DFT results

## anatase TiO$_2$ supercell of 8 formula units with 1 La and 1 P substituting for Ti, stress-free P1 structure, lowest-energy arrangement identified
r2SCAN+rVV10 results
remark: not checked against measurements; the anatase cell is probably only metastable; the anatase cell is partly reconstructed
shortest lattice parameter: 3.824 Å
length of the intermediate cell axis: 3.873 Å
longest lattice parameter: 10.255 Å
volume per formula unit: 37.75 Å³
maximum atomic displacement from ideal positions: 1.65 Å

## BaZrO$_3$ (4H), sp. gr. P31c, zero applied stress
r2SCAN+rVV10 results
remark: not checked against measurements; the 4H hexagonal cell's phonons weren't tested
shortest lattice parameter: 6.027 Å
length of the intermediate cell axis: 6.027 Å
longest lattice parameter: 10.131 Å
volume per formula unit: 79.67 Å³
maximum atomic displacement from ideal positions: 0.55 Å

## anatase TiO2 with 1 Al for Ti and 1 P for Ti in 8 formula units, lowest arrangement found, stress-free, space group P1
r2SCAN+rVV10 results
remark: not checked against measurements
shortest lattice parameter: 3.644 Å
length of the intermediate cell axis: 3.852 Å
longest lattice parameter: 9.594 Å
volume per formula unit: 33.66 Å³
maximum atomic displacement from ideal positions: 0.61 Å

## wurtzite MgO with 3 Be for Mg in 16 formula units, one quasirandom arrangement, vanishing stress tensor, sp. gr. P1
r2SCAN+rVV10 results
remark: not checked against measurements; the wurtzite cell's phonons weren't tested
shortest lattice parameter: 3.358 Å
length of the intermediate cell axis: 3.370 Å
longest lattice parameter: 4.236 Å
volume per formula unit: 20.60 Å³
maximum atomic displacement from ideal positions: 0.57 Å

## Sn-doped brookite TiO$_2$ (6 Sn on Ti sites per 8 f.u.), one quasi-random cell, stress-free, space group Pc
r2SCAN+rVV10 results
remark: not checked against measurements; the brookite cell's phonons weren't tested
shortest lattice parameter: 5.399 Å
length of the intermediate cell axis: 5.646 Å
longest lattice parameter: 9.525 Å
volume per formula unit: 36.29 Å³
maximum atomic displacement from ideal positions: 0.14 Å

## anatase TiO2 with 1 Be for Ti and 2 F for O in 16 formula units, lowest arrangement found, stress-free, space group P1
r2SCAN+rVV10 results
remark: not checked against measurements
shortest lattice parameter: 3.771 Å
length of the intermediate cell axis: 3.775 Å
longest lattice parameter: 9.503 Å
volume per formula unit: 33.82 Å³
maximum atomic displacement from ideal positions: 0.74 Å

## 16-formula-unit brookite TiO$_2$ cell containing 2 Ga in place of Ti and 1 vacant O site, stress-free P1 structure, lowest-energy arrangement identified
r2SCAN+rVV10 results
remark: not checked against measurements; the brookite cell's phonons weren't tested
shortest lattice parameter: 5.133 Å
length of the intermediate cell axis: 5.438 Å
longest lattice parameter: 9.169 Å
volume per formula unit: 31.99 Å³
maximum atomic displacement from ideal positions: 0.27 Å

## α-PbO2-type TiO2 with 1 Ba for Ti and 2 F for O in 8 formula units, lowest arrangement found, stress-free, space group P1
r2SCAN+rVV10 results
remark: not checked against measurements; the α-PbO2-type cell is partly reconstructed; the α-PbO2-type cell's phonons weren't tested
shortest lattice parameter: 4.928 Å
length of the intermediate cell axis: 5.007 Å
longest lattice parameter: 6.049 Å
volume per formula unit: 36.35 Å³
maximum atomic displacement from ideal positions: 1.00 Å

## anatase polymorph of TiO$_2$ with substitution of 2 Ti by V and 2 O by N in every 8 formula units, stress-free P21 structure, lowest-energy arrangement identified
r2SCAN+rVV10 results
remark: not checked against measurements
shortest lattice parameter: 3.794 Å
length of the intermediate cell axis: 3.794 Å
longest lattice parameter: 9.343 Å
volume per formula unit: 33.63 Å³
maximum atomic displacement from ideal positions: 0.31 Å

## ilmenite NdInO$_3$, sp. gr. R-3, zero applied stress
r2SCAN+rVV10 results
remark: not checked against measurements; the ilmenite-type cell's phonons weren't tested
shortest lattice parameter: 5.762 Å
length of the intermediate cell axis: 5.762 Å
longest lattice parameter: 15.112 Å
volume per formula unit: 72.43 Å³
maximum atomic displacement from ideal positions: 0.13 Å

## brookite TiO2 with 2 Al for Ti and 2 Cl for O in 8 formula units, stress-free P21 structure, lowest-energy arrangement identified
r2SCAN+rVV10 results
remark: not checked against measurements; the brookite cell's phonons weren't tested
shortest lattice parameter: 5.239 Å
length of the intermediate cell axis: 5.553 Å
longest lattice parameter: 9.396 Å
volume per formula unit: 33.98 Å³
maximum atomic displacement from ideal positions: 0.70 Å

## anatase TiO$_2$:Hf (4 Hf_Ti per 8 f.u.), one quasirandom arrangement, vanishing stress tensor, sp. gr. P21
r2SCAN+rVV10 results
remark: not checked against measurements
shortest lattice parameter: 3.883 Å
length of the intermediate cell axis: 3.883 Å
longest lattice parameter: 10.043 Å
volume per formula unit: 37.85 Å³
maximum atomic displacement from ideal positions: 0.16 Å

## baddeleyite-type TiO2 with 6 Zr for Ti in 8 formula units, one quasirandom arrangement, vanishing stress tensor, sp. gr. P1
r2SCAN+rVV10 results
remark: not checked against measurements; the baddeleyite-type cell's phonons weren't tested
shortest lattice parameter: 5.052 Å
length of the intermediate cell axis: 5.153 Å
longest lattice parameter: 5.228 Å
volume per formula unit: 33.58 Å³
maximum atomic displacement from ideal positions: 0.17 Å

## 16-formula-unit brookite TiO$_2$ cell containing 1 Zn in place of Ti and 1 vacant O site, stress-free P1 structure, lowest-energy arrangement identified
r2SCAN+rVV10 results
remark: not checked against measurements; the brookite cell's phonons weren't tested
shortest lattice parameter: 5.149 Å
length of the intermediate cell axis: 5.448 Å
longest lattice parameter: 9.170 Å
volume per formula unit: 32.15 Å³
maximum atomic displacement from ideal positions: 0.24 Å